Calculated properties

We ran RPBE//r2SCAN+rVV10 on the reaction Cu* + ZrCl4(g) → [1 Zr in Cu's place, with 3 Cl adsorbed]* + CuCl(g) at a top Cu atom (originally bonded to 1 O) on clean Cu<sub>2</sub>O(111) surface (1.24 nm² slab cell) (remark: not checked against measurements; a state may be metastable) and found that its reaction energy of the conversion is -0.27 eV.
When the reaction O-In(acac)2* + H2O → O-In(OH)(acac)* + Hacac (co-reactant's ligand exchange; following O-H* + In(acac)3 → O-In(acac)2* + Hacac; the grafted In is bonded to one O and one OH of the surface) on hydroxylated rutile SnO<sub>2</sub>(110) with 4.7 on-top OH and 4.7 bridging OH per square nanometre (in-plane supercell area 1.29 nm²) is calculated with RPBE//r2SCAN+rVV10 (remark: not checked against measurements; sensitive to the slab's thickness), the energy of adsorption before reaction, with negative values for bound states is -0.27 eV and the reaction energy at the most stable site found, from separated reactants to separated products is -0.30 eV.
We ran HSE06 on the (V<sub>Mg</sub>–Na<sub>Mg</sub>) defect complex in periclase (MgO) (charge +1, spin 2, about C2v symmetry, nucleus: O with 6 Mg at 2.07 to 2.14 Å, 5.01 Å from the atom with the most spin, mean of 4 alike) and found that its ¹⁷O isotropic hyperfine coupling constant is -0.55 MHz, its anisotropic ¹⁷O hyperfine coupling constant b (A∥ = a + 2b) is -1.40 MHz, its ¹⁷O C<sub>Q</sub> is -0.73 MHz, its quadrupolar asymmetry parameter η<sub>Q</sub> is 0.56, its Voronoi spin population of the atom is 0.030 electrons and its PAW-sphere s spin population of the atom is 0.001 electrons.
When the reaction MoO2(CH3C(O)CHC(CH2)O)(acac)* → MoO2(acac)* + CH3C(O)CHC(CH2)O* on Mo(111) (acac: acetylacetonate) is calculated with r2SCAN+rVV10//rev-vdW-DF2 (remark: this method puts whole depositions too far uphill), the energy of reaction with all species adsorbed separately is -0.44 eV.
We ran HSE06 on Be on Si's site next to P on C's site in 4H-SiC (P63mc) (4H polytype, charge 0, spin 1/2, on the hexagonal site of Si and the quasi-cubic site of C, about C1 symmetry, nucleus: C with 1 Be at 1.81 Å and 3 Si at 1.85 to 1.86 Å, 2.95 Å from the atom with the most spin) and found that its principal ¹³C hyperfine coupling constant of smallest magnitude is 5.21 MHz, its middle principal component of the carbon-13 HFC tensor (ordered by magnitude) is 5.74 MHz, its largest-magnitude principal value of the ¹³C hyperfine tensor is 27.7 MHz and its core polarisation term of the ¹³C isotropic HFCC is -8.15 MHz.
When the (Mn<sub>Ga</sub>–B<sub>Ga</sub>) defect complex in wurtzite GaN (charge +1, C1 symmetry, local vibrational mode: the 8th highest of 10, in a phonon gap) is calculated with r2SCAN (remark: its lab check passed, but had no case like this), the harmonic vibrational frequency shift on substituting ¹⁰B for the defect's ¹¹B is 3.7 1/cm.
When the gas-phase ligand exchange Mo((CH3)3CN)2Cl2 + AlH3 → MoH((CH3)3CN)2Cl + AlH2Cl is calculated with ωB97M-V//ωB97X-D3(BJ), the Eckart κ(T) for the highest transition state at T = 100 °C is 1, the Eckart κ(T) for the highest transition state at T = 200 °C is 1, the Eckart κ(T) for the highest transition state at T = 300 °C is 1 and the Eckart κ(T) for the highest transition state at T = 400 °C is 1.
When V_O close to an interface of Si(001)/SiO<sub>2</sub>/Al-doped HfO<sub>2</sub> (2.3 Å into the amorphous SiO2 from interface 2, the first interface of SiO2 with HfO2, total charge 0, reaction: Si-Si + H2 → Si-H + H-Si) is calculated with HISS + transition-state theory with a kT/h prefactor (remark: one path at one site in one model; an end point may not be fully relaxed; the path dips below its start; not checked against measurements), the decadic logarithm of the forward rate constant in 1/s, corrected for zero-point energy, at 125 °C is -12.2 and the decadic logarithm of the forward rate constant in 1/s, corrected for zero-point energy, at 400 °C is -1.7.
We ran r2SCAN on the point defect Na<sub>Al</sub> in wurtzite AlN (overall spin moment 1 μB when the defect charge is -1, 0 μB when it is -2) (remark: such barriers missed their lab check, and real ones can be far lower) and found that its nonradiative hole capture barrier in the Marcus approximation, charge state -2 before capture is 0.39 eV.
We ran PBEsol on HSE06 geometries on the (Mg<sub>Al</sub>–Mg<sub>Al</sub>) defect complex in alpha-Al<sub>2</sub>O<sub>3</sub> (R-3c) (charge -1, spin 1/2, about C1 symmetry, nucleus: Mg with 6 O at 1.91 to 2.29 Å, part of the defect, 2.29 Å from the atom with the most spin) (remark: the isotropic part lacks core polarization) and found that its isotropic hyperfine constant a(²⁵Mg) is 1.23 MHz and its axial component b of the ²⁵Mg hyperfine tensor (A<sub>∥</sub> = A<sub>iso</sub> + 2b) is -0.30 MHz.
When a C atom (in C5H5; bonded to H and 2 C, and to Si of the surface) of the adsorbed product of the step Si-H* + CoCp2 → Si-C5H5* + CoH(C5H5) on Si(100)-(2×1), with one H on each dimer atom (coverage 0.85 per nm²) is calculated with PBEsol ΔSCF on r2SCAN+rVV10 geometries (remark: not checked against measurements; the product may have lower forms), the C 1s BE shift from C with 4 bonded H neighbors in CH<sub>4</sub> vapor is -1.71 eV.
When a single F atom on free-standing nanoporous graphene (one hexagon of six C atoms removed, 6 pore-edge atoms substituted by O) (at the saddle point for passage through the sheet) is calculated with HSE06-D3(BJ) on r2SCAN+rVV10 geometries (remark: an electronic state is unsure; the spin state depends on the k-mesh), the total spin magnetic moment is 0.39 μB.
When the reaction NH3(g) → N(surface) + 3/2 H2(g) on N adsorbed on clean Rh(111), coverage 1.3 nm⁻² (0.75 nm² slab cell) is calculated with rev-vdW-DF2//r2SCAN+rVV10 (remark: r2SCAN+rVV10 missed its lab check; its electronic state is in doubt; r2SCAN+rVV10's magnetism here may be an artefact), the mean differential reaction energy over the range from zero to this coverage is 0.35 eV.
When an O atom (bonded to 3 In and 1 Zn; 2.78 Å from the defect) at an O vacancy (charge 0; the missing O was bonded to 2 In and 2 Zn; nearest metals In at 1.3 Å, Zn at 2.1 Å, In at 2.4 Å, Zn at 3.1 Å and Zn at 3.1 Å) in a-In–Ga–Zn–O with cation ratio In:Ga:Zn = 2:1:3 is calculated with r2SCAN (remark: such values missed their lab check; a learned potential made the glass), the ¹⁷O quadrupole coupling constant (C_Q) is 2.64 MHz and the η<sub>Q</sub> is 0.87.
We ran LAK on r2SCAN geometries on an O atom (bonded to 4 In; 3.01 Å from the defect) at interstitial H (charge -1; as a hydroxyl; nearest metals In at 2.6 Å, In at 2.6 Å, In at 2.6 Å, Ga at 2.7 Å and Zn at 2.9 Å) in amorphous In-Ga-Zn oxide (In:Ga:Zn = 5:1:6) (remark: such values missed their lab check; a learned potential made the glass; it may ionize in a larger cell; metals trap two of the electrons, and in HSE06 such forms are almost never as stable as charge +1; includes a lasting rearrangement of the glass) and found that its ¹⁷O quadrupole coupling constant (C_Q) is 2.76 MHz.
When In-P bond breaking by acid hydrolysis (H<sub>3</sub>O⁺, aqueous) in the In(OH)<sub>2</sub>(H<sub>2</sub>O)-PH<sub>2</sub> cluster model of InP (no explicit water beyond the model, etchant concentration 1 mol·L⁻¹, hydrolysis mechanism) is calculated with DLPNO-CCSD(T)/CBS//B3LYP-D4 plus ωB97M-V/SMD solvation (remark: this method missed its lab check; in ωB97M-V/SMD it lies below a neighboring minimum, so is no barrier from that side; includes the metal's uptake of water; the metal may hold too few waters; with so few waters the separated reactants lie too high, so the etchant seems too reactive), the Gibbs free energy of TS2 (In–P bond cleavage) relative to the separated reactants at 25 °C is -26.5 kJ mol⁻¹.
When an O vacancy near the interface of a-Al<sub>2</sub>O<sub>3</sub> on In<sub>2</sub>O<sub>3</sub>(001) in the bixbyite (Ia-3) structure (a-Al<sub>2</sub>O<sub>3</sub> side, 4.1 Å from interface 2, site with 3 Al nearest neighbors) is calculated with HSE06 (remark: one site in one model), the net spin moment, q = +2 is 0.00 μB and the minimum Al–Al distance across the vacancy (q = +2) is 3.05 Å.
When one H2O molecule in amorphous MgAl2O4 is calculated with r2SCAN+rVV10 (remark: not checked against measurements; a learned potential made the glass; for the intact gas, which may also react with the glass), the solution energy at the most stable site (relative to the free gas, negative if bound, median of 5 cells) is -0.63 eV and the median of the minimum-energy-site solution energies of 5 cells (ZPVE included, free gas as reference, negative means bound) is -0.49 eV.
When a surface Ru atom (bonded to O and 9 Ru, and to Cl of the adsorbate; 1.1 Å below the adsorbate-free surface's top heavy atom; one of 2 alike) beside intact adsorbed WCl5 on O-precovered Ru(0001) (0.25 ML, hcp sites, 2×2) (adsorption density 0.99 nm⁻²) is calculated with r2SCAN on r2SCAN+rVV10 geometries, the Bader atomic charge q(Ru) in the electronic ground state is 0.33 e and the Ru Bader charge (core-hole state, incl. hole charge) is 0.01 e.
When Pt(MeCp)Me3 adsorbed on bare rutile TiO2(110) (molecular adsorbate, areal density 0.87 nm⁻²) is calculated with r2SCAN+rVV10, the deformation energy of the substrate is 0.13 eV, the molecular deformation energy on adsorption is 0.08 eV, the interaction energy between the deformed adsorbate and the deformed surface is -1.38 eV and the nonlocal dispersion contribution to the adsorption energy is -0.62 eV.
When S adsorbed on clean W(110), coverage 1.2 nm⁻² (0.85 nm² slab cell) is calculated with r2SCAN+rVV10 (remark: from a provisional projection), the baseline mean ICOHP per surviving W–W back bond, prior to modification, surface W that goes on to bond 1 added S is -2.59 eV and the bond-averaged ICOHP for intact back bonds from surface W with 1 added S to neighboring W, after modification is -2.41 eV.
We ran DLPNO-CCSD(T)/CBS//B3LYP-D4 plus ωB97M-V/SMD solvation on the cleavage of the Si–N bond of the silicon nitride cluster model Si(NH<sub>2</sub>)<sub>2</sub>(OH)-NHSiH<sub>3</sub> by H<sub>3</sub>PO<sub>4</sub> in aqueous solution (associative pathway, 3 additional explicit waters, etchant concentration 1 mol/L) (remark: this method missed its lab check; probably overstates the barrier, as another protonated group would leave first; ωB97M-V's Si-N barriers are far below those from measured etch rates) and found that its free energy of activation ΔG<sub>act</sub> (25 °C, max. rise from reactants or any prior minimum) is 65.7 kJ mol⁻¹ and its common logarithm of the transition-state theory (TST) rate per bond per second in 1 molar etchant at 25 °C is 1.3.
We ran PBEsol on P substituting for Al at the coincidence interface of RuAl(110) with N-terminated TiN(111) (area per solute 1.64 nm², supercell with 13:21 surface cells, rotation angle 11.3°, in-plane strains in TiN of 1.7% and -1.2%) (remark: not checked against measurements; an idealized interface, with no sites tried inside the TiN) and found that its E<sub>seg</sub>,min (from a substitutional site in bulk RuAl, negative if bound) is 0.04 eV.
We ran RPBE on B_1 on Fe(100) (remark: the same calculation in r2SCAN+rVV10 missed its lab check on barriers) and found that its lowest hopping diffusion barrier is 1.323 eV.
We ran HSE06 on r2SCAN geometries on rutile GeO2 (P42/mnm) with Zr on 6.25% of the Ge sites (2.2×10²¹ cm⁻³) (periodic array of neutral dopants, at the undoped r2SCAN lattice, no spin-orbit coupling) (remark: this method missed its lab check) and found that its calculated E<sub>g</sub>(doped) − E<sub>g</sub>(undoped), taken between host-like band edges is 0.334 eV.
We ran DD-RSH-CAM on the point defect Pt<sub>Zr</sub> in Hf1 O4 Zr1 (P2<sub>1</sub>) (ordered phase of the alloy) (remark: spin-orbit coupling matters here, and is left out; less sure for a partly filled d or f shell) and found that its (+/0) defect level above the top of the valence band is 1.77 eV, its donor ionization energy (+/0) is 4.95 eV, its (2-/4-) defect level above the top of the valence band is 4.81 eV and its (2-/4-) defect level below the bottom of the conduction band is 1.91 eV.
We ran HSE06 on r2SCAN geometries on an O atom (bonded to 4 In; 3.61 Å from the defect) at an O vacancy (charge 0; the missing O was bonded to 3 In and 1 Ga; nearest metals In at 1.7 Å, In at 2.0 Å, Ga at 2.4 Å, In at 2.7 Å and In at 3.6 Å) in amorphous In-Ga oxide (In:Ga = 3:1) (remark: such values missed their lab check; a learned potential made the glass) and found that its ¹⁷O quadrupole coupling constant (C_Q) is 1.13 MHz.
When the point defect Pb<sub>Al</sub> in monoclinic Al3 N4 Y1 (Cm) (atomically ordered alloy, substitution at the 2a Wyckoff site, 4 neighbouring N atoms, average site–N distance 1.96 Å) is calculated with DD-RSH-CAM (remark: spin-orbit coupling matters here, and is left out; a charge may not be stable; this method missed its lab check), the (+/0) defect level above the top of the valence band is 2.52 eV, the donor ionization energy (+/0) is 1.73 eV, the acceptor ionization energy (0/-) is 2.53 eV, the (0/-) defect level below the bottom of the conduction band is 1.73 eV, the (-/2-) defect level above the top of the valence band is 4.06 eV and the (-/2-) defect level below the bottom of the conduction band is 0.20 eV.
We ran r2SCAN on tetragonal Si3 W5 (I4/mcm) (W<sub>5</sub>Si<sub>3</sub>-type crystal, [100] tensile test, cell otherwise free to relax) and found that its ΔV/V<sub>0</sub> at 15% tensile strain is 6.3 %, its ΔV/V<sub>0</sub> at 17.5% tensile strain is 7.4 %, its ΔV/V<sub>0</sub> at 20% tensile strain is 8.6 %, its ΔV/V<sub>0</sub> at 22.5% tensile strain is 9.7 % and its ΔV/V<sub>0</sub> at 25% tensile strain is 11.1 %.
We ran harmonic transition-state theory on r2SCAN+rVV10//rev-vdW-DF2 on Al(C<sub>2</sub>H<sub>5</sub>)<sub>3</sub>* → Al(C<sub>2</sub>H<sub>5</sub>)<sub>2</sub>* + C<sub>2</sub>H<sub>5</sub>* on the (110) face of CoAl, Al/Co-terminated, with 2.2 CH<sub>2</sub>CHCH<sub>2</sub> nm⁻² preadsorbed (slab cell with a surface area of 0.91 nm²) (remark: the same calculation in rev-vdW-DF2 missed its lab check on clean surfaces' barriers; an adsorbed state may be short-lived; no saddle, as the path falls straight to the products; the slab's lower magnetic state isn't used; may be too fast, as any rise to the separated fragments isn't counted) and found that its log10 of the forward rate constant in s⁻¹ at 200 °C is 11.4, its log10 of the forward rate constant in s⁻¹ at 300 °C is 11.4 and its log10 of the forward rate constant in s⁻¹ at 400 °C is 11.4.
When TiCl<sub>4</sub>* + H* ⟶ TiCl<sub>3</sub>* + HCl* over the Si-terminated C54-phase TiSi<sub>2</sub>(111) slab precovered with 17.6 H atoms per nm² (slab cell with a surface area of 1.36 nm²) is calculated with rev-vdW-DF2 (remark: the layer has a lower arrangement that the search missed; the barrier may be too high, as the path starts above the reactants' lowest state; the surface itself rearranges; the layer rearranges into a higher form than its reference, and a lower one may exist; the search may have missed a lower arrangement of the layer; may include a further rebuilding of the surface), the titanium-chlorine distance in the activated complex (bond being broken) is 3.38 Å, the transition-state Cl–H distance for the bond being formed is 1.34 Å, the imaginary frequency of the transition state (magnitude, rigid slab) is 56 1/cm, the Q<sub>ads</sub>^TS (Bader, net) is 0.06 e and the zero-point energy correction to the forward activation energy is -0.04 eV.
When the product complex of the gas-phase abstraction Co(acac)2 + OH → Co(CH3C(O)CHC(CH2)O)(acac) + H2O (quintet; acac: acetylacetonate) is calculated with ωB97X-D3(BJ), the relative entropy at 298 K and 1 bar (vs. separated reactants) is -121.8 J/(mol K), the r(Co–O) for the extra bond linking the two reactants is 2.44 Å, the Mayer bond order (MBO) of the additional Co–O bond linking the reactants is 0.20, the q<sub>Hirshfeld</sub> (first reactant fragment) is 0.10 e and the total spin population on the atoms of the first reactant is 3.98.